Relaxed structures from a DFT study of these cases:
- an O vacancy with added 2 H near the interface of amorphous La2O3 on amorphous SiO2
- an O vacancy near the interface of amorphous La2O3 on amorphous SiO2

They can include metastable forms and reference structures, such as a clean host or a free molecule. Learned potentials proposed many of the starting structures, and made any amorphous part.

A periodic cell (H2La36O123Si35, charge +3, net moment 1 μB), relaxed in r2SCAN:
196
Lattice="11 0 0 0 11 0 0 0 26.0342" pbc="T T T"
Si 1.384 3.863 0.06
O 4.563 5.825 0.069
O 5.731 8.146 0.285
O 0.908 8.186 0.274
La 1.341 0.805 0.443
O 7.409 10.858 0.55
La 8.722 2.981 0.742
O 9.961 0.478 0.817
O 2.753 3.3 0.81
La 10.385 6.381 0.831
O 0.128 3.329 0.942
O 3.036 10.345 1.078
La 2.815 7.197 1.346
O 6.017 3.336 1.546
O 8.779 5.012 2.156
La 7.24 9.07 2.447
O 5.396 10.652 2.412
O 0.927 6.172 2.576
La 6.435 5.414 2.701
O 9.548 8.507 2.707
O 1.262 0.801 2.918
O 8.539 2.043 2.87
O 4.098 5.884 2.927
La 2.718 4.018 3.188
La 10.024 0.032 3.268
La 6.284 1.67 3.365
O 2.605 8.37 3.432
La 3.213 10.61 3.414
O 6.359 7.581 4.02
La 9.639 3.939 4.139
O 3.78 2.245 4.197
La 0.197 7.634 4.224
O 7.873 10.312 4.426
O 6.819 4.08 4.471
O 0.995 3.78 4.711
O 10.17 1.72 5.031
La 3.97 7.247 4.967
O 0.269 9.902 5.106
La 1.413 1.6 5.431
O 3.546 5.06 5.61
O 9.991 5.785 5.638
O 6.21 1.457 5.728
La 7.345 8.517 6.041
La 5.251 3.533 6.137
O 3.085 10.592 6.067
La 8.374 0.971 6.293
O 1.754 7.466 6.265
La 1.408 5.114 6.691
O 5.219 8.127 6.897
La 1.297 9.616 7.075
O 1.538 2.704 7.499
O 8.646 3.028 7.593
La 8.792 5.578 7.725
O 7.32 10.339 7.659
La 4.846 10.655 7.717
O 8.771 7.886 7.814
O 10.467 0.233 7.863
O 6.258 4.979 7.992
O 5.059 2.074 8.314
O 10.87 4.986 8.572
O 2.866 5.079 8.796
La 10.549 2.463 8.897
La 4.756 6.64 8.859
O 2.795 0.075 9.116
La 9.184 9.787 9.101
La 3.05 2.626 9.23
La 7.01 3.017 9.247
O 4.861 9.056 9.683
O 8.773 1.418 10.117
O 8.371 4.694 10.174
La 1.108 5.743 10.337
O 0.251 8.632 10.436
La 2.628 9.427 10.742
O 1.141 3.229 10.754
O 2.983 7.05 10.788
O 5.96 6.642 11.146
O 8.461 9.819 11.386
La 6.224 8.916 11.492
O 6.197 2.182 11.624
O 3.882 3.562 11.576
H 5.737 1.225 11.673
O 5.121 0.037 12.217
La 7.968 5.42 12.158
La 8.551 1.089 12.267
Si 5.155 3.166 12.488
La 10.248 8.739 12.54
La 4.139 6.235 12.613
O 10.436 6.266 12.704
La 1.807 2.839 12.811
O 0.074 1.359 12.959
O 5.881 4.472 13.017
O 1.803 5.206 12.981
O 1.557 9.627 12.972
O 8.765 3.323 13.23
O 7.985 7.718 13.296
Si 4.841 0.547 13.729
O 4.533 2.168 13.651
Si 0.459 5.652 13.787
O 9.6 10.577 13.999
O 5.641 7.832 14.242
O 3.496 10.94 14.346
Si 10.684 0.686 14.409
Si 2.122 10.073 14.405
O 10.872 4.291 14.488
O 6.213 0.301 14.583
Si 9.473 3.406 14.674
Si 7.257 7.83 14.717
O 0.885 6.735 14.944
H 4.996 8.191 14.867
O 1.019 0.056 15.127
O 9.987 1.952 15.214
O 2.549 8.744 15.247
O 3.515 6.256 15.331
O 7.493 9.19 15.536
O 8.412 4.099 15.694
O 7.599 6.573 15.66
Si 2.213 7.243 15.727
Si 6.786 10.583 15.948
O 5.758 4.791 16.088
Si 7.351 5.136 16.367
Si 4.307 5.36 16.528
O 7.849 0.506 16.71
O 3.221 4.222 16.9
O 5.485 10.282 16.851
O 2.121 7.254 17.332
O 1.004 2.914 17.699
O 4.545 6.406 17.736
O 7.668 5.195 17.954
Si 8.322 1.206 18.093
O 9.929 1.38 18.14
Si 2.435 3.521 18.149
O 7.602 2.647 18.229
Si 3.401 7.399 18.352
O 3.95 8.896 18.396
Si 5.213 9.886 18.404
O 3.423 2.354 18.645
Si 10.809 2.594 18.765
O 9.816 3.874 18.937
Si 8.195 3.994 18.922
O 6.565 9.177 18.986
O 4.843 0.209 19.246
O 2.03 4.591 19.299
O 7.872 0.369 19.383
Si 3.774 1.278 19.799
O 3.009 6.931 19.815
Si 7.619 9.909 19.995
O 0.454 2.213 20.206
O 9.063 9.208 20.221
O 2.441 0.496 20.272
O 7.644 4.143 20.427
Si 2.567 5.535 20.496
O 4.418 2.122 21.027
Si 1.119 1.005 21.077
O 3.86 4.773 21.078
O 0.396 8.258 21.153
O 0.011 10.845 21.158
Si 10.278 9.419 21.3
O 6.806 10.066 21.375
O 1.519 5.956 21.663
Si 4.406 3.496 21.875
Si 7.458 3.866 22.003
Si 1.38 7.5 22.196
O 2.917 8.085 22.229
O 5.881 3.847 22.397
O 1.652 1.52 22.518
O 8.052 2.425 22.485
O 9.581 9.357 22.749
O 8.111 5.076 22.832
Si 6.335 10.075 22.886
O 3.507 3.307 23.218
O 4.783 9.689 23.158
O 6.43 0.554 23.538
Si 3.9 8.35 23.463
O 0.841 7.76 23.699
Si 2.46 2.151 23.771
O 7.205 9.025 23.755
Si 7.586 1.674 23.855
O 4.941 7.18 23.852
Si 8.787 8.705 23.966
O 9.024 7.131 24.145
Si 8.315 5.676 24.312
O 8.835 0.894 24.555
O 1.353 2.928 24.699
O 0.976 10.337 24.709
O 3.376 1.282 24.79
O 3.038 8.642 24.824
O 6.989 2.698 24.93
Si 1.331 8.813 24.89
O 6.886 5.94 25.086
O 9.238 4.836 25.29
Si 5.551 6.854 25.347
O 9.217 9.351 25.383
La 4.875 3.56 25.63
O 1.428 5.445 25.925
Si 8.85 10.87 25.86
La 4.913 10.492 26.01

A periodic cell (H2La36O123Si35, charge +3, net moment 1 μB), relaxed in r2SCAN:
196
Lattice="11 0 0 0 11 0 0 0 26.0342" pbc="T T T"
Si 1.403 3.826 0.059
O 4.55 5.826 0.089
O 0.904 8.14 0.258
O 5.729 8.138 0.262
La 1.362 0.754 0.423
O 7.414 10.852 0.545
La 8.704 2.959 0.749
O 9.964 0.468 0.805
O 2.756 3.245 0.822
La 10.444 6.274 0.777
O 0.114 3.384 0.943
O 3.056 10.273 1.072
La 2.84 7.246 1.354
O 6.027 3.358 1.56
O 8.806 5.022 2.157
O 5.417 10.692 2.429
La 7.279 9.12 2.488
O 0.961 6.167 2.572
La 6.465 5.438 2.711
O 9.582 8.605 2.806
O 1.308 0.832 2.898
O 8.558 2.065 2.896
O 4.134 5.924 2.964
La 2.758 4.063 3.179
La 10.076 0.072 3.284
La 6.304 1.7 3.414
O 2.623 8.38 3.45
La 3.228 10.624 3.416
La 9.712 3.989 4.144
O 6.416 7.614 4.054
La 0.26 7.668 4.219
O 3.789 2.308 4.257
O 6.84 4.101 4.484
O 7.899 10.36 4.465
O 1.08 3.844 4.757
O 10.251 1.79 5.032
La 4.038 7.314 5.006
O 0.339 9.96 5.103
La 1.493 1.671 5.458
O 3.64 5.149 5.705
O 10.057 5.812 5.679
O 6.248 1.492 5.791
O 3.2 10.554 6.005
La 7.471 8.537 6.067
La 5.319 3.594 6.185
La 8.457 1.02 6.305
O 1.814 7.507 6.289
La 1.506 5.17 6.755
O 5.333 8.181 6.961
La 1.374 9.672 7.071
O 1.653 2.751 7.557
O 8.738 3.058 7.634
O 7.414 10.373 7.642
La 4.961 10.674 7.653
La 8.929 5.633 7.804
O 10.51 0.315 7.886
O 8.883 7.938 7.883
O 6.368 5.029 8.03
O 5.147 2.079 8.382
O 0.021 5.052 8.679
O 2.805 0.012 8.936
O 3.024 5.159 8.938
La 4.916 6.695 8.93
La 10.627 2.5 8.965
La 9.25 9.87 9.172
La 3.141 2.55 9.298
La 7.104 3.054 9.268
O 4.948 9.18 9.844
O 8.853 1.423 10.21
O 8.506 4.681 10.165
La 1.348 5.652 10.466
O 0.261 8.986 10.596
O 1.287 3.153 10.789
La 2.73 9.661 10.753
O 6.093 6.647 11.104
O 3.11 7.234 11.14
H 5.473 1.315 11.37
O 8.411 9.803 11.449
O 6.135 2.022 11.575
O 4.026 3.694 11.634
La 6.287 8.858 11.682
O 3.71 0.643 12.053
La 8.123 5.426 12.156
La 8.508 1.062 12.346
Si 5.251 3.126 12.527
O 10.612 6.228 12.607
La 10.22 8.71 12.621
La 4.293 6.116 12.737
La 2.075 2.665 12.849
H 1.091 10.796 12.924
O 6.139 4.358 12.968
O 1.905 5.057 13.075
O 0.321 1.159 13.153
O 8.908 3.286 13.169
O 1.531 9.904 13.163
O 8.145 7.654 13.323
Si 4.551 0.518 13.552
O 4.626 2.231 13.732
Si 0.546 5.608 13.779
O 5.655 7.709 13.847
O 9.559 10.601 14.05
O 6.049 0.23 14.385
O 3.328 0.227 14.639
Si 10.647 0.656 14.582
O 10.828 4.384 14.582
Si 7.104 7.763 14.585
Si 9.48 3.443 14.669
Si 2.103 10.198 14.721
O 0.94 6.791 14.851
O 9.974 1.991 15.236
O 2.578 8.76 15.237
O 3.513 6.225 15.33
O 7.311 9.148 15.39
O 0.844 10.93 15.452
O 8.321 4.095 15.595
O 7.417 6.548 15.61
Si 2.247 7.245 15.699
Si 6.624 10.557 15.783
O 5.672 4.697 16.069
Si 7.257 5.106 16.312
O 7.733 0.48 16.544
Si 4.25 5.304 16.536
O 5.404 10.299 16.811
O 3.132 4.188 16.881
O 2.101 7.241 17.298
O 0.95 2.842 17.666
O 4.495 6.324 17.762
Si 8.226 1.149 17.943
O 7.61 5.144 17.895
O 9.843 1.323 18.018
O 7.525 2.597 18.137
Si 2.365 3.474 18.133
Si 3.368 7.357 18.342
O 3.92 8.85 18.372
Si 5.171 9.861 18.353
O 3.373 2.325 18.634
Si 10.727 2.51 18.697
O 9.744 3.798 18.865
Si 8.125 3.929 18.853
O 6.505 9.131 18.958
O 4.791 0.167 19.227
O 7.811 0.309 19.244
O 1.95 4.538 19.287
Si 3.733 1.241 19.779
O 2.932 6.89 19.794
Si 7.578 9.881 19.933
O 0.355 2.129 20.148
O 9.027 9.192 20.186
O 2.394 0.47 20.258
O 7.6 4.074 20.376
Si 2.503 5.487 20.473
O 4.381 2.082 21.012
Si 1.066 0.974 21.053
O 3.797 4.725 21.052
O 0.355 8.213 21.132
O 10.982 10.797 21.168
Si 10.237 9.376 21.276
O 6.804 10.085 21.336
O 1.472 5.912 21.655
Si 4.368 3.46 21.852
Si 7.421 3.837 21.96
Si 1.344 7.462 22.175
O 2.884 8.042 22.209
O 5.845 3.828 22.359
O 1.603 1.526 22.486
O 8.013 2.404 22.475
O 9.546 9.303 22.726
O 8.075 5.053 22.791
Si 6.317 10.051 22.843
O 4.765 9.654 23.102
O 3.491 3.268 23.213
Si 3.877 8.324 23.432
O 6.415 0.516 23.534
Si 2.437 2.11 23.749
O 0.811 7.724 23.682
O 7.174 8.992 23.719
Si 7.559 1.65 23.846
O 4.912 7.154 23.843
Si 8.753 8.672 23.952
O 8.985 7.098 24.153
Si 8.276 5.637 24.282
O 8.823 0.889 24.546
O 1.345 2.877 24.711
O 0.943 10.298 24.707
O 3.345 1.219 24.759
O 3.017 8.625 24.793
O 6.952 2.659 24.932
Si 1.313 8.774 24.869
O 6.843 5.891 25.057
O 9.198 4.785 25.255
Si 5.533 6.84 25.334
O 9.193 9.338 25.359
La 4.873 3.567 25.633
Si 8.851 10.859 25.844
O 1.489 5.405 25.898
La 4.938 10.476 25.997

A periodic cell (H2La36O123Si35, charge +3, net moment 1 μB), relaxed in r2SCAN:
196
Lattice="11 0 0 0 11 0 0 0 26.0342" pbc="T T T"
Si 1.426 3.855 0.061
O 4.632 5.807 0.115
O 0.907 8.139 0.275
O 5.77 8.138 0.274
La 1.369 0.796 0.438
O 7.442 10.847 0.54
O 9.986 0.487 0.81
La 8.713 2.962 0.755
O 2.771 3.281 0.841
La 10.432 6.279 0.786
O 0.133 3.396 0.93
O 3.051 10.328 1.063
La 2.847 7.19 1.338
O 6.06 3.301 1.558
O 8.789 4.998 2.159
La 7.267 9.071 2.438
O 5.413 10.671 2.415
O 0.96 6.118 2.565
La 6.439 5.386 2.735
O 9.552 8.546 2.737
O 1.295 0.842 2.907
O 8.549 2.039 2.897
O 4.108 5.871 2.962
La 2.689 4.043 3.207
La 10.06 0.051 3.269
La 6.315 1.65 3.418
O 2.619 8.358 3.402
La 3.203 10.61 3.407
O 6.397 7.569 4.022
La 9.656 3.96 4.175
La 0.213 7.62 4.184
O 3.732 2.303 4.314
O 7.885 10.338 4.424
O 6.8 4.014 4.492
O 1.013 3.828 4.794
O 10.224 1.749 5.035
La 3.994 7.282 4.977
O 0.277 9.905 5.05
La 1.456 1.664 5.498
O 9.943 5.822 5.646
O 3.585 5.128 5.703
O 6.164 1.378 5.815
La 7.448 8.502 6.013
O 3.143 10.515 5.951
La 5.208 3.511 6.175
O 1.744 7.483 6.201
La 8.423 0.99 6.289
La 1.453 5.179 6.78
O 5.297 8.178 6.9
La 1.302 9.626 7.01
La 4.925 10.647 7.546
O 1.624 2.732 7.622
O 8.673 3.034 7.583
O 7.368 10.345 7.618
O 10.461 0.267 7.845
La 8.8 5.583 7.779
O 8.778 7.896 7.868
O 6.264 4.967 8.015
O 4.975 2.057 8.329
O 10.903 5.05 8.646
O 2.694 10.913 8.844
La 10.531 2.535 8.94
O 2.837 5.503 8.866
La 4.856 6.677 8.866
La 9.172 9.841 9.124
La 6.987 2.951 9.251
La 3.03 2.255 9.396
O 4.846 9.139 9.818
O 8.811 1.347 10.132
O 8.407 4.6 10.146
La 1.208 5.783 10.412
O 0.199 8.73 10.522
La 2.523 9.508 10.641
O 1.141 3.252 10.763
O 6.033 6.616 11.094
O 3.041 7.276 11.21
O 8.315 9.741 11.401
O 6.327 2.239 11.543
O 3.962 3.648 11.574
La 6.179 8.807 11.612
O 3.137 0.739 11.801
La 7.986 5.312 12.139
La 8.352 1.068 12.276
Si 5.266 3.108 12.391
La 10.054 8.665 12.593
O 10.47 6.228 12.723
La 1.836 2.821 12.787
La 4.215 6.091 12.752
H 0.974 10.765 12.856
O 1.838 5.18 13.042
Si 4.108 0.566 13.085
O 0.257 1.141 13.132
O 5.939 4.391 13.088
O 1.372 9.84 13.074
O 8.893 3.239 13.169
O 8.02 7.585 13.277
O 4.612 2.066 13.537
Si 0.479 5.618 13.821
O 5.553 7.788 13.852
O 9.492 10.569 14.024
O 3.272 0.086 14.406
Si 10.579 0.623 14.546
O 10.89 4.257 14.523
O 6.694 0.557 14.635
Si 7.017 7.756 14.555
Si 1.994 10.113 14.61
Si 9.482 3.394 14.656
H 6.129 1.321 14.816
O 0.874 6.691 14.996
O 2.497 8.695 15.139
O 9.933 1.944 15.267
O 3.508 6.206 15.331
O 7.342 9.134 15.344
O 0.804 10.888 15.392
O 8.359 4.144 15.555
O 7.319 6.561 15.614
Si 2.23 7.206 15.721
Si 6.954 10.564 15.946
O 5.693 4.633 16.082
Si 7.265 5.102 16.299
Si 4.285 5.293 16.519
O 5.587 10.476 16.813
O 8.113 0.191 16.877
O 3.169 4.181 16.865
O 2.181 7.293 17.322
O 4.564 6.323 17.727
O 1.016 2.884 17.753
O 7.648 5.108 17.876
O 7.692 2.547 18.121
Si 8.425 1.1 18.18
Si 2.442 3.519 18.162
O 10.022 1.301 18.291
Si 3.488 7.402 18.316
O 4.078 8.884 18.253
Si 5.285 9.945 18.322
O 3.455 2.376 18.665
Si 10.842 2.585 18.841
O 9.817 3.846 18.926
Si 8.193 3.921 18.852
O 6.64 9.238 18.901
O 4.841 0.196 19.239
O 2.068 4.643 19.269
O 7.885 0.419 19.534
Si 3.789 1.275 19.801
O 3.102 6.973 19.798
Si 7.635 9.902 20.01
O 9.091 9.216 20.216
O 2.442 0.507 20.262
O 0.499 2.277 20.296
O 7.624 4.055 20.359
Si 2.624 5.574 20.468
O 4.431 2.108 21.039
Si 1.145 1.017 21.108
O 3.885 4.77 21.064
O 0.436 8.296 21.145
O 0.016 10.876 21.175
Si 10.301 9.437 21.299
O 6.764 9.914 21.364
O 1.565 5.992 21.624
Si 4.43 3.495 21.868
Si 7.481 3.849 21.956
Si 1.411 7.523 22.184
O 2.946 8.11 22.24
O 5.911 3.839 22.375
O 8.091 2.429 22.479
O 1.711 1.48 22.552
O 9.597 9.345 22.744
O 8.137 5.08 22.764
Si 6.359 10.024 22.892
O 3.539 3.313 23.22
O 4.81 9.673 23.233
O 6.492 0.524 23.475
Si 3.915 8.333 23.493
O 0.858 7.751 23.687
Si 7.619 1.657 23.834
Si 2.515 2.144 23.784
O 7.235 8.988 23.771
O 4.939 7.145 23.867
Si 8.821 8.681 23.969
O 9.065 7.106 24.143
Si 8.337 5.651 24.263
O 8.868 0.887 24.546
O 1.397 2.905 24.713
O 0.998 10.312 24.727
O 3.438 1.289 24.807
O 6.989 2.652 24.921
O 3.045 8.602 24.851
Si 1.34 8.783 24.901
O 6.911 5.921 25.039
O 9.238 4.782 25.239
Si 5.59 6.836 25.349
O 9.256 9.343 25.377
La 4.906 3.541 25.651
Si 8.884 10.862 25.849
O 1.504 5.432 25.891
La 4.944 10.492 26.016

A periodic cell (H2La36O123Si35, charge +3, net moment 1 μB), relaxed in r2SCAN:
196
Lattice="11 0 0 0 11 0 0 0 26.0342" pbc="T T T"
Si 1.488 3.864 0.003
O 4.771 5.784 0.189
O 0.925 8.122 0.34
O 5.817 8.146 0.294
La 1.374 0.836 0.465
La 8.756 2.984 0.626
O 7.449 10.897 0.598
La 10.492 6.203 0.683
O 10.012 0.487 0.798
O 2.813 3.282 0.799
O 0.168 3.489 0.872
O 3.015 10.389 1.093
O 6.138 3.275 1.439
La 2.88 7.093 1.356
O 8.778 5.057 2.049
O 5.373 10.668 2.389
O 0.975 6.078 2.523
La 7.183 9.08 2.457
La 6.437 5.376 2.622
O 8.622 2.11 2.735
O 9.442 8.7 2.87
O 1.357 1.036 2.97
O 4.115 5.732 2.97
La 6.38 1.653 3.162
La 2.667 3.86 3.227
La 9.996 0.099 3.272
O 2.698 8.323 3.363
La 3.156 10.633 3.473
O 6.37 7.518 4.008
O 4.195 2.303 4.144
La 9.621 3.955 4.095
La 0.228 7.662 4.072
O 6.963 3.939 4.421
O 7.684 10.58 4.454
O 0.968 3.672 4.772
O 0.38 9.983 4.87
O 10.014 1.742 5.044
La 3.986 7.191 4.963
O 3.453 5.016 5.608
O 10.037 5.787 5.601
La 1.185 1.527 5.657
La 5.228 3.574 5.958
O 1.738 7.422 6.012
La 7.422 8.548 6.047
O 3.083 10.626 5.977
La 8.293 1.058 6.425
La 1.314 5.184 6.648
O 6.04 1.695 7
O 5.322 8.023 6.972
La 1.257 9.476 6.976
O 1.631 2.803 7.609
O 8.722 3.134 7.588
O 7.392 10.248 7.647
O 10.478 0.333 7.734
O 8.937 7.933 7.73
La 8.861 5.586 7.772
La 4.798 10.525 7.8
O 5.34 4.412 8.356
O 10.838 5.109 8.624
O 2.605 10.031 8.692
O 2.668 5.606 8.83
La 10.594 2.564 8.972
La 4.705 6.789 9.089
La 9.225 9.827 9.123
La 6.9 2.779 9.197
La 3.265 3.356 9.195
O 4.753 1.383 9.434
O 4.954 9.14 9.943
O 8.172 4.713 9.967
O 8.855 1.342 10.066
H 4.428 1.063 10.293
La 1.006 6.035 10.471
O 0.195 8.466 10.522
O 1.259 3.413 10.613
La 2.47 9.46 10.809
O 3.05 7.189 11.115
O 5.978 6.665 11.166
O 8.4 9.76 11.376
O 6.493 2.465 11.614
O 4.036 3.747 11.598
La 6.272 8.873 11.735
O 3.214 0.742 11.756
La 7.91 5.309 12.066
La 8.469 1.134 12.275
Si 5.325 3.196 12.446
La 1.862 2.77 12.632
O 10.511 6.217 12.699
La 10.132 8.684 12.694
La 4.182 6.133 12.848
O 0.038 1.416 12.947
Si 4.199 0.564 13.023
O 1.844 5.138 13.079
O 1.418 9.493 13.094
O 8.866 3.358 13.167
O 5.902 4.492 13.209
O 8.036 7.552 13.289
O 4.663 2.074 13.504
Si 0.493 5.624 13.848
O 5.577 7.807 13.911
O 9.568 10.621 13.981
O 3.414 10.911 14.269
Si 10.643 0.743 14.394
Si 2.02 10.067 14.467
O 6.729 0.53 14.625
O 10.834 4.346 14.613
Si 7.053 7.736 14.584
Si 9.458 3.443 14.663
H 6.169 1.299 14.803
O 0.895 6.756 14.972
O 0.96 0.122 15.141
O 9.915 1.975 15.219
O 7.429 9.126 15.333
O 3.495 6.295 15.39
O 2.448 8.82 15.403
O 8.299 4.102 15.594
O 7.341 6.559 15.658
Si 2.196 7.285 15.793
Si 6.976 10.537 15.937
O 5.652 4.674 16.117
Si 7.236 5.094 16.32
Si 4.253 5.347 16.558
O 5.595 10.401 16.777
O 8.103 0.172 16.898
O 3.127 4.238 16.884
O 2.132 7.243 17.404
O 0.989 2.92 17.772
O 4.542 6.337 17.799
O 7.619 5.096 17.9
O 7.673 2.52 18.135
Si 8.423 1.082 18.19
Si 2.417 3.55 18.171
O 10.018 1.299 18.298
O 4.046 8.889 18.302
Si 5.274 9.927 18.298
Si 3.449 7.408 18.371
O 3.44 2.399 18.643
Si 10.824 2.587 18.854
Si 8.162 3.9 18.854
O 6.628 9.226 18.897
O 9.783 3.832 18.973
O 4.857 0.22 19.177
O 2.059 4.639 19.321
O 7.905 0.392 19.554
Si 3.799 1.284 19.752
O 3.074 6.988 19.864
Si 7.621 9.877 20.009
O 2.464 0.505 20.232
O 0.498 2.262 20.302
O 7.556 4.028 20.35
O 9.067 9.174 20.253
Si 2.618 5.575 20.511
O 4.447 2.109 20.999
Si 1.158 0.989 21.073
O 3.9 4.783 21.089
O 0.041 10.835 21.119
O 0.402 8.25 21.214
Si 10.292 9.423 21.309
O 6.728 9.887 21.356
O 1.573 5.969 21.696
Si 4.434 3.479 21.848
Si 7.465 3.833 21.941
Si 1.397 7.5 22.246
O 2.927 8.104 22.299
O 5.903 3.805 22.411
O 1.712 1.416 22.539
O 8.106 2.422 22.459
O 8.121 5.094 22.704
O 9.606 9.425 22.772
Si 6.35 10.002 22.887
O 3.532 3.27 23.193
O 4.809 9.652 23.269
O 6.496 0.507 23.457
Si 3.909 8.318 23.538
Si 7.622 1.639 23.801
Si 2.517 2.096 23.755
O 0.863 7.744 23.759
O 7.235 8.969 23.76
O 4.922 7.121 23.921
Si 8.828 8.705 23.962
O 9.108 7.128 24.068
Si 8.373 5.678 24.184
O 8.857 0.883 24.558
O 1.411 2.876 24.688
O 3.447 1.261 24.791
O 1 10.306 24.789
O 6.994 2.656 24.867
O 3.059 8.607 24.91
O 6.978 5.959 25.008
Si 1.35 8.782 24.966
O 9.298 4.784 25.117
Si 5.653 6.844 25.369
O 9.216 9.337 25.401
La 4.926 3.546 25.543
O 1.608 5.434 25.797
Si 8.877 10.866 25.872
La 4.881 10.485 26.015

A periodic cell (H2La36O123Si35, charge +2), relaxed in r2SCAN:
196
Lattice="11 0 0 0 11 0 0 0 26.0342" pbc="T T T"
Si 1.38 3.893 0.027
O 4.578 5.789 0.034
La 4.896 10.472 0.023
O 5.723 8.12 0.289
O 0.935 8.194 0.333
La 1.342 0.867 0.459
O 7.414 10.869 0.584
O 9.97 0.481 0.824
La 8.738 2.986 0.758
O 2.751 3.352 0.786
La 10.369 6.399 0.83
O 0.136 3.339 0.912
O 3.022 10.436 1.099
La 2.844 7.089 1.336
O 6.063 3.288 1.521
O 8.798 4.978 2.184
La 7.254 9.01 2.435
O 5.381 10.588 2.434
O 0.967 6.103 2.534
O 9.524 8.384 2.572
La 6.448 5.353 2.726
O 1.3 0.925 2.929
O 8.57 2.05 2.89
O 4.109 5.764 2.923
La 2.659 3.905 3.225
La 10.059 0.044 3.279
La 6.301 1.592 3.317
O 2.746 8.314 3.368
La 3.147 10.596 3.455
O 6.414 7.52 4.015
La 0.214 7.603 4.111
O 3.904 2.223 4.178
La 9.592 3.901 4.204
O 7.952 10.26 4.415
O 6.83 4.076 4.532
O 0.937 3.708 4.766
La 4.032 7.137 4.938
O 0.39 9.86 4.869
O 10.154 1.641 5.09
La 1.364 1.53 5.628
O 3.502 4.948 5.57
O 9.986 5.804 5.638
O 6.273 1.401 5.653
O 1.782 7.356 5.972
La 7.479 8.521 6.028
La 5.176 3.388 6.077
O 3.013 10.682 6.14
La 8.358 1.008 6.35
La 1.352 5.166 6.64
O 5.373 8.072 6.918
La 1.284 9.377 7.019
O 1.681 2.812 7.596
O 8.648 3.132 7.551
O 7.401 10.307 7.64
La 8.835 5.65 7.754
O 9.034 7.98 7.766
La 4.852 10.487 7.771
O 10.751 0.269 7.919
O 5.014 1.829 8.311
O 5.525 4.665 8.339
O 10.83 5.116 8.555
O 2.896 9.056 8.607
O 2.69 5.575 8.8
La 10.648 2.611 8.926
La 4.611 6.929 8.995
La 3.389 3.316 9.136
La 6.963 2.948 9.224
La 9.283 9.877 9.151
H 1.923 0.959 9.734
O 5.178 9.272 9.933
O 8.279 4.797 10.048
O 8.941 1.395 10.062
La 1.014 5.969 10.409
O 2.536 0.993 10.483
O 1.222 3.541 10.568
O 0.223 8.599 10.569
La 2.546 9.449 10.791
O 3.043 7.168 11.164
O 5.95 6.703 11.357
O 8.488 9.804 11.418
O 4.14 3.759 11.491
O 6.583 2.479 11.562
La 6.333 8.964 11.734
La 7.925 5.348 12.131
La 8.57 1.193 12.242
La 2.029 2.564 12.417
Si 5.371 3.135 12.397
O 10.558 6.219 12.661
La 10.237 8.731 12.69
La 4.165 6.007 12.763
O 0.116 1.468 13.022
O 1.837 4.95 13.115
O 1.504 9.617 13.064
O 5.906 4.415 13.224
O 4.59 1.979 13.256
O 8.863 3.394 13.251
O 8.026 7.628 13.396
Si 4.838 0.318 13.511
Si 0.514 5.583 13.816
O 9.58 10.688 13.988
O 5.611 7.847 14.226
O 3.39 0.117 14.318
Si 10.677 0.778 14.445
Si 2.097 10.155 14.46
O 6.146 0.334 14.598
Si 9.46 3.483 14.746
O 10.732 4.509 14.748
O 0.982 6.822 14.83
Si 7.225 7.802 14.77
H 4.978 8.216 14.862
O 0.946 0.061 15.203
O 9.976 2.023 15.273
O 2.63 8.832 15.283
O 3.543 6.313 15.385
O 7.458 9.2 15.516
O 8.276 4.065 15.712
Si 2.239 7.324 15.711
O 7.472 6.582 15.776
Si 6.726 10.595 15.924
O 5.675 4.764 16.196
Si 7.269 5.11 16.423
Si 4.25 5.391 16.605
O 7.796 0.484 16.729
O 5.454 10.222 16.859
O 3.122 4.294 16.956
O 2.085 7.319 17.319
O 0.961 2.909 17.739
O 4.485 6.432 17.818
O 7.629 5.176 18.002
Si 8.284 1.184 18.098
O 9.893 1.361 18.15
Si 2.381 3.53 18.186
O 7.563 2.622 18.256
Si 3.328 7.436 18.387
Si 5.191 9.884 18.42
O 3.906 8.921 18.483
O 3.404 2.368 18.628
Si 10.766 2.568 18.791
Si 8.155 3.966 18.949
O 9.774 3.845 18.981
O 6.533 9.168 19.023
O 4.851 0.238 19.235
O 7.863 0.351 19.402
O 1.984 4.545 19.391
Si 3.776 1.302 19.783
O 2.872 6.946 19.827
Si 7.599 9.898 20.017
O 0.411 2.176 20.231
O 9.041 9.188 20.25
O 2.451 0.512 20.269
O 7.595 4.119 20.45
Si 2.533 5.538 20.54
O 4.416 2.168 21.001
Si 1.12 0.983 21.081
O 3.88 4.832 21.085
O 0.348 8.204 21.208
O 0.042 10.794 21.155
Si 10.262 9.397 21.323
O 6.798 10.073 21.403
O 1.519 5.936 21.747
Si 4.4 3.53 21.869
Si 7.443 3.846 22.025
Si 1.357 7.487 22.256
O 2.887 8.096 22.261
O 5.868 3.846 22.437
O 1.651 1.494 22.524
O 8.04 2.4 22.488
O 8.126 5.053 22.834
O 9.565 9.392 22.774
Si 6.322 10.078 22.911
O 3.476 3.328 23.189
O 4.768 9.695 23.167
Si 3.886 8.36 23.482
O 6.418 0.553 23.569
Si 2.458 2.158 23.761
O 4.929 7.186 23.848
O 0.834 7.774 23.758
O 7.191 9.024 23.777
Si 7.591 1.66 23.87
Si 8.776 8.711 23.98
O 9.027 7.135 24.114
Si 8.325 5.678 24.303
O 8.835 0.868 24.561
O 1.346 2.936 24.68
O 3.39 1.314 24.784
O 0.977 10.347 24.754
O 7.019 2.707 24.931
O 3.047 8.654 24.857
Si 1.338 8.827 24.948
O 6.896 5.952 25.062
O 9.241 4.852 25.297
Si 5.554 6.843 25.333
O 9.202 9.338 25.407
La 4.886 3.523 25.625
O 1.403 5.469 25.858
Si 8.851 10.864 25.883
